Computed values

Within r2SCAN+SOC, the (010) surface of Cd3Se2Te (Imm2) (19.8 Å film) (remark: doubtful: it includes the strain energy of another functional's geometry) is found to have a surface energy of 0.36 J/m2. Within MACE-MPA-0 (machine-learned potential), the (10-10) surface of BeZn2STe2 (P63mc) (10.4 Å film) is found to have a surface energy of 0.15 J/m2. The (001) surface of IrAsTe (P213) (9.2 Å film) was studied in PET-OMAD-S (machine-learned potential), where its surface energy equals 1.14 J/m2. Within PBEsol, the (11-20) surface of TlO3Cl (R3m) (11.9 Å film) is found to have a surface energy of 0.12 J/m2. Within r2SCAN, the (11-20) surface plane of rhombohedral Sc4PtNi3 (R-3m, #166) (slab thickness = 11.2 Å) is found to have a surface energy of 1.41 J/m2. The (110) surface plane of tetragonal LaTa2Fe3 (P4/mmm, #123) (slab thickness = 6.4 Å) was studied in HISS (remark: doubtful: it includes the strain energy of another functional's geometry), where its surface energy equals 0.23 J/m2. The (100) surface plane of tetragonal Pu2Ni2Sn (P4/mbm, #127) (slab thickness = 10.5 Å) was studied in LDA (remark: not the ground state; doubtful: it includes the strain energy of another functional's geometry), where its surface energy equals 1.63 J/m2. The (001) surface plane of monoclinic Zr2RhAu6 (C2/m, #12) (slab thickness = 12.5 Å) was studied in r2SCAN, where its surface energy equals 1.56 J/m2. The (010) surface plane of orthorhombic CoPS (cobalt phosphosulfide) (Pmn2_1, #31) (slab thickness = 13.1 Å) was studied in PBEsol, where its surface energy equals 1.72 J/m2. The (10-10) surface plane of trigonal Pb2CdSe3 (P-3m1, #164) (slab thickness = 7.3 Å) was studied in r2SCAN+rVV10+SOC (remark: doubtful: it includes the strain energy of another functional's geometry), where its surface energy equals 0.51 J/m2. The (11-20) surface plane of rhombohedral FeCo4Ni3 (R3m, #160) (slab thickness = 6.1 Å) was studied in PBEsol, where its surface energy equals 2.80 J/m2. The (100) surface plane of orthorhombic TiV5 (Cmmm, #65) (slab thickness = 4.3 Å) was studied in MEAM (force field) (remark: doubtful: this method may have relaxed the cell to another structure than the given one), where its surface energy equals 2.21 J/m2. The (001) surface of MgNiO3 (Pnma) (4.9 Å film) was studied in r2SCAN, where its surface energy equals 1.47 J/m2. Within PBEsol, the (10-10) surface plane of hexagonal TaCo (P6_3/mmc, #194) (slab thickness = 12.9 Å) is found to have a surface energy of 3.16 J/m2. The (110) surface plane of tetragonal Rh5Cu (P4/mmm, #123) (slab thickness = 5.7 Å) was studied in SevenNet-0 (machine-learned potential), where its surface energy equals 1.85 J/m2. The (11-20) surface of BaLaAu4 (P6/mmm) (4.8 Å film) was studied in SOGGA (remark: doubtful: it includes the strain energy of another functional's geometry), where its surface energy equals 0.95 J/m2. Within HSEsol+SOC, the (10-10) surface plane of trigonal YSc2S3 (P-3m1, #164) (slab thickness = 6.4 Å) (remark: doubtful: it includes the strain energy of another functional's geometry) is found to have a surface energy of 1.30 J/m2. The (010) surface plane of orthorhombic Mg2NiGa3 (Cmcm, #63) (slab thickness = 12.7 Å) was studied in HSE12 (remark: doubtful: it includes the strain energy of another functional's geometry), where its surface energy equals 1.16 J/m2. Within HSE06, the (100) surface plane of tetragonal TaW4 (I4/m, #87) (slab thickness = 14.2 Å) (remark: doubtful: it includes the strain energy of another functional's geometry) is found to have a surface energy of 4.03 J/m2. The (11-20) surface plane of rhombohedral AgAl7 (R-3m, #166) (slab thickness = 4.3 Å) was studied in SOGGA (remark: doubtful: it includes the strain energy of another functional's geometry), where its surface energy equals 1.27 J/m2. Within r2SCAN+D3(BJ)-ATM, the (11-20) surface plane of trigonal Pt3Pd2Zn4 (P-3m1, #164) (slab thickness = 6.4 Å) is found to have a surface energy of 1.67 J/m2. The (001) surface plane of orthorhombic SrPtH4 (Immm, #71) (slab thickness = 7.0 Å) was studied in PET-OMat-S+D3(BJ) (machine-learned potential), where its surface energy equals 0.43 J/m2. The (010) surface of Sr2N2F (C2/c) (8.4 Å film) was studied in PBEsol, where its surface energy equals 0.82 J/m2. The (100) surface plane of tetragonal SrRu2Ge2 (I4/mmm, #139) (slab thickness = 6.4 Å) was studied in PBEsol, where its surface energy equals 1.77 J/m2.